Calculations on the etch reaction ZrF4(s) + 4 HI(g) → ZrI4(g) + 4 HF(g) of crystalline ZrF4 (C2/c) with r2SCAN+rVV10 yield an overall reaction energy per removed atom of 3.73 eV. Calculations on the reaction Ir(EtCp)(cod)* → Ir(EtCp)* + cod* on Ir(111) precovered with 5.0 O per nm² (1.61 nm² cell, cod: 1,5-cyclooctadiene) with harmonic transition-state theory on r2SCAN+rVV10//rev-vdW-DF2 (remark: the same calculation in rev-vdW-DF2 missed its lab check on clean surfaces' barriers; the barrier may be too high, as the path starts above the reactants' lowest state; any barrier to entering the layer is left out; DFT didn't follow the whole path; may be too fast, as any rise to the separated fragments isn't counted) yield a common logarithm of the reaction probability per surface collision from the gas phase at 300 °C, layer blocking not included of -2.7. With ωB97M-V/SMD//B3LYP-D4, we obtain for the fourth transition state in the aqueous cleavage of the Si-O bond of SiF3-OSi(OH)3 (a cluster model of SiO2) by H2PO4⁻ (3 further explicit waters, etchant at 1 mol/L, associative path; at this point: H transfer) a Si–O(leaving group) Wiberg bond index of 0.43, an IAO charge on the central Si atom of 1.94 e and an IAO charge on the leaving O of -0.94 e. With RPBE//rev-vdW-DF2, we obtain for the NH2 adsorbate layer on the Si termination of TiSi(210) (axis convention b < c < a) (0.97 nm² surface supercell) (remark: not checked against measurements; the surface itself rearranges; at best metastable in rev-vdW-DF2) an average formation energy per adsorbate at a coverage of 14.4 nm⁻², relative to gas-phase NH3 and H2 of 0.45 eV. With PBE0-D3(BJ)//ωB97X-D3(BJ), we obtain for the gas-phase negative-ion formation process CuF + e⁻ → F⁻ + Cu (remark: not checked against measurements) a thermodynamic threshold energy at 0 K of 0.71 eV. With DD-RSH-CAM, we obtain for interstitial Mg in cubic Sc2O3 (Ia-3) (remark: a lower state may be missing; the carriers may be the host's own; a further charge may be stable; this method missed its lab check) a highest stable defect charge state of 2 e and a lowest stable charge state of 0.00 e. With B3LYP-D4/C-PCM, we obtain for the second saddle point along the reaction coordinate for Si–Ge cleavage by HF2⁻ in water (SiGe modeled as a Si(GeH3)(OH)2-GeH3 cluster) (no further explicit waters, etchant at 1 mol/L, associative path; at this point: Si-Ge breaks) a Si–Ge(leaving group) distance of 3.213 Å and an imaginary frequency magnitude of 64 cm⁻¹. Calculations on the 13 non-hydroxyl O atoms (those within 4 Å of the defect) at interstitial H (charge -1; as a hydroxyl; nearest metals Ga at 2.4 Å, Zn at 2.6 Å, In at 2.8 Å, In at 2.9 Å and Ga at 3.2 Å) in amorphous In-Ga-Zn oxide (In:Ga:Zn = 1:4:1) with DFT-r2SCAN (remark: not checked against measurements; a learned potential made the glass; metals trap two of the electrons, and in HSE06 such forms are almost never as stable as charge +1; without the cell's charged background, about 0.2 eV higher per unit of positive charge) yield a mean initial-state O 1s core-level shift (CLS) in binding energy vs. the same atoms without the defect of -0.13 eV. Calculations on SiH3(NMe2) adsorbed on β-Si3N4(0001) with 6.0 F and 6.0 NH per nm² (molecularly adsorbed at 0.67 per nm²) with RPBE-D3//r2SCAN+rVV10 (remark: not checked against measurements) yield an adsorbate binding energy Eb (more negative = stronger binding) of -0.46 eV. Calculations on the aqueous equilibrium [CeF5(H2O)]²⁻ ⇌ [CeF5(OH)]³⁻ + H⁺ with PBE0-D3(BJ)/SMD//B3LYP-D4 with 12 explicit outer waters (remark: the same calculation in ωB97M-V/SMD missed its lab check; the method's mean absolute error on like measurements is 2.2 log units) yield a −log₁₀ Ka (T = 25 °C) of 9.8. Calculations on interstitial B in monoclinic HfO2 (P21/c) (charge 0, spin 1/2, about C1 symmetry) with DFT-HSE06 (remark: this charge is never the stable one) yield a total net spin on boron atoms of 0.41 electrons, a total net spin on hafnium atoms of 0.28 electrons and a total net spin on oxygen atoms of 0.30 electrons. With r2SCAN+rVV10, we obtain for tetragonal (P42/nmc) Hf0.5Zr0.5O2 with Ce on 6.25% of the cation sites (stress-free, one quasi-random Hf15Zr15Ce2O64 cell) an effective coordination number of cerium of 7.6, an average length of bonds to Ce of 2.292 Å, an effective coordination number of hafnium of 6.6, an average length of bonds to Hf of 2.141 Å, an effective coordination number of zirconium of 6.8 and an average length of bonds to Zr of 2.159 Å. With CCSD(T)//ωB97X-D3(BJ), we obtain for dissociative electron attachment to gas-phase GeH(OH)3 producing GeH(OH)2⁻ and OH (remark: not checked against measurements) a thermodynamic threshold energy at 0 K of 2.67 eV. Calculations on the gas-phase reaction SiMe3(NMe2) + HF → SiMe3F + HNMe2 with PBE0-D3(BJ) yield an imaginary frequency of the transition state (absolute value) of 252 cm⁻¹, an internuclear distance of the partially broken F-H bond in the activated complex of 1.391 Å, an internuclear distance of the partially broken Si-N bond in the activated complex of 1.894 Å, a length of the incipient N-H bond at the first-order saddle point of 1.093 Å and a length of the incipient Si-F bond at the first-order saddle point of 2.254 Å. With B2GP-PLYP-D3(BJ)//ωB97X-D3(BJ), we obtain for dissociative electron ionisation of an isolated RuF3(OH) molecule giving neutral RuF2(OH), F⁺ and 2 outgoing electrons (remark: not checked against measurements; a ground state's spin is unsure) a thermodynamic threshold energy at 0 K of 20.84 eV. Calculations on amorphous indium gallium oxide (In:Ga = 1:5) with self-trapped holes forming a peroxide defect of charge +2 (charge +2, as a peroxide ion, with O bonded to Ga at 1.98 Å, Ga at 2.06 Å, and O bonded to Ga at 1.95 Å, In at 2.23 Å, Ga at 2.29 Å) with DFT-r2SCAN (remark: a learned potential made the glass; the holes would rather be in the valence band) yield a d_O–O of 1.496 Å, a highest harmonic vibrational frequency of the defect atoms (host fixed) of 851 cm⁻¹ and a mean atoms-in-molecules (AIM) charge of that oxygen of -0.71 e.